DFT results

MoWRu2Ni4Si10 in C2 was studied in r2SCAN, where its ΔE_f equals -0.26 eV per atom.